Simulation summary

NbV$_5$Sn$_2$ (space group P$\bar{4}$m2, tetragonal) by r²SCAN => formation energy per atom -0.1 eV per atom